Computed values

1. PtK3HS2O6Cl2 [Cmc21]: r2SCAN + spin-orbit coupling magnitude of the valence-band spin splitting 14 meV, conduction-electron spin splitting 0.00 meV, spin-splitting coefficient αCB 0.10 eV Å
2. USbSe4 [C2/m]: HSE06 hybrid DFT calculated Eg 1.1 eV
3. VCr2Te4 [Cm]: r2SCAN meta-GGA electronic density of states N(EF) with SO coupling 0.40 per eV per atom
4. Pd9PtAu2 [P4/mmm]: r2SCAN meta-GGA (remark: metallic, and in good metals electrons carry most of the heat) Pugh ratio (K/G) 3.69, longitudinal sound velocity 4.25 km/s, shear wave velocity 1.89 km/s, Debye sound velocity vD 2.14 km/s, ΘD 256 K, κ_min 0.72 W/m·K
5. Yb2Ge2O7 pyrochlore: HSE06 hybrid DFT calculated Eg 4.6 eV
6. C4H14N2O10Te2V2 [P21/c]: r2SCAN+U+rVV10 N-site Vzz 2.15 ×10²¹ V/m², EFG asymmetry parameter η at the N site 0.15, N quadrupolar coupling constant CQ (absolute value) 1.06 MHz, maximum nitrogen nuclear quadrupole resonance (NQR) frequency 0.836 MHz, V-site Vzz 4.46 ×10²¹ V/m², EFG asymmetry parameter η at the V site 0.77
7. ThRb2Br4F2 [C2/m]: HSE06 hybrid DFT calculated Eg 5.1 eV
8. Sc4Ni2Ga5 [P2/m]: r2SCAN meta-GGA Sc 3d PDOS at EF (states/eV/Sc atom) 0.71, Ni 3d PDOS at EF (states/eV/Ni atom) 0.27, Ga 4s PDOS at EF (states/eV/Ga atom) 0.033, Ga 4p PDOS at EF (states/eV/Ga atom) 0.35
9. Ti7MoN8 [Fm-3m]: r2SCAN meta-GGA ΔEf -1.7 eV atom⁻¹
10. Cr3MnO8 [Cmc21]: r2SCAN+U net magnetic moment μ 0.8 μ_B/atom
11. Fr4O5At [I4]: HSE06 hybrid DFT maximum absolute site-projected moment within O spheres 0.21 μB
12. Sn4Ti7 [R-3m]: r2SCAN meta-GGA ΔEf -0.4 eV atom⁻¹
13. Co3VTi2 [P-3m1]: r2SCAN meta-GGA rigidity modulus 84.3 GPa, Young modulus 218 GPa, Poisson's ratio 0.29, crystallographic density Dx 6.94 g/cm3, B 173 GPa, universal anisotropy index (5G_V/GR + KV/KR − 6) 0.09
14. In3Ni2Ti3 [P-62m]: r2SCAN meta-GGA (remark: metallic, and in good metals electrons carry most of the heat) Pugh ratio (K/G) 1.94, longitudinal sound velocity 5.26 km/s, shear wave velocity 2.90 km/s, Debye sound velocity vD 3.24 km/s, ΘD 377 K, κ_min 0.94 W/m·K
15. AlAg2BaF8 [P-1]: r2SCAN meta-GGA Ag 4d electron count per atom (filled states) 9.6, mean energy of the filled silver 4d states measured from the valence band edge -1.73 eV, Ba 5p electron count per atom (filled states) 5.9, mean energy of the filled barium 5p states measured from the valence band edge -10.61 eV, Al 3p electron count per atom (filled states) 0.5, mean energy of the filled aluminum 3p states measured from the valence band edge -5.05 eV
16. SrCaSn [P63/mmc]: r2SCAN meta-GGA Sn 5s electron count per atom (filled states) 1.7, centroid of the occupied Sn 5s PDOS (EF = 0) -7.06 eV, Sn 5p electron count per atom (filled states) 4.5, centroid of the occupied Sn 5p PDOS (EF = 0) -1.62 eV
17. Al6Pd3Co [P3m1]: r2SCAN meta-GGA 11 component of the elastic stiffness tensor in Voigt notation 234 GPa, 12 component of the elastic stiffness tensor in Voigt notation 99.2 GPa, 13 component of the elastic stiffness tensor in Voigt notation 88.3 GPa, 33 component of the elastic stiffness tensor in Voigt notation 274 GPa, 44 component of the elastic stiffness tensor in Voigt notation 75.6 GPa, 14 component of the elastic stiffness tensor in Voigt notation 6.4 GPa
18. InZn8Cu4 [I4/mmm]: r2SCAN meta-GGA In quadrupolar coupling constant CQ (absolute value) 15.0 MHz, maximum indium nuclear quadrupole resonance (NQR) frequency 2.50 MHz
19. Ag3GeF8 [C222]: r2SCAN meta-GGA d(log moment)/d(log volume) 0.02, B 22.3 GPa
20. SiO2 [I4/mmm]: r2SCAN meta-GGA electron effective mass 0.63 m_0 [lab value: SiO2 (amorphous): electron mass 0.5 m_e (film, tunnelling effective mass, thermally grown thin oxide, Fowler-Nordheim tunnelling)]
21. CdCsAsO4 [R-3]: HSE06 hybrid DFT calculated Eg 4.1 eV
22. Ag2CuRhO4 [P2/m]: r2SCAN meta-GGA 46 component of the elastic stiffness tensor in Voigt notation -1.1 GPa
23. Mn2Sb3Te [Pm]: r2SCAN meta-GGA average volume of manganese atoms by Bader partitioning 13.9 Å^3, average volume of antimony atoms by Bader partitioning 30.7 Å^3, average volume of tellurium atoms by Bader partitioning 32.8 Å^3
24. InNi2La2 [Cmmm]: r2SCAN meta-GGA interband imaginary permittivity ε″ at 0.5 eV 61, interband imaginary permittivity ε″ at 0.75 eV 46, interband imaginary permittivity ε″ at 1 eV 34, interband imaginary permittivity ε″ at 1.25 eV 27, interband imaginary permittivity ε″ at 1.5 eV 24, interband imaginary permittivity ε″ at 2 eV 20
25. TiZnCsOF5 [Imma]: r2SCAN meta-GGA electron effective mass me* along the a direction 0.67 m_0, conduction-band effective mass along c 35 m_0
26. SrPd4P6 [C2/c]: HSE06 hybrid DFT calculated Eg 0.3 eV
27. YScZnAl [F-43m]: r2SCAN meta-GGA interband imaginary permittivity ε″ at 3 eV 15, interband imaginary permittivity ε″ at 5 eV 6.3
28. BaLa2CoO5 [Immm]: r2SCAN+U shifted to the HSE06 gap a-axis refractive index at 589 nm 2.13, refractive index for 589 nm light polarised parallel to the b-axis 2.09, n (E ∥ c, λ = 589 nm) 2.13
29. PtIrGe [F-43m]: r2SCAN meta-GGA plasma frequency 7.32 eV, Fermi velocity vF (rms) 10.4 ×10⁵ m/s, figure of merit ρ0λ 9.68 ×10⁻¹⁶ Ω m²
30. Co8Y3LaP8 [P4/mmm]: r2SCAN meta-GGA highest spin moment in any atom-centred sphere 0.86 μB, min E(other magnetic orders) − min E(altermagnetic orders) -163 meV per magnetic atom
31. Ta2FeCo [Amm2]: r2SCAN meta-GGA crystallographic density Dx 14 g/cm3
32. ScMnO3 [P21/c]: r2SCAN+U electron effective mass 2.10 m_0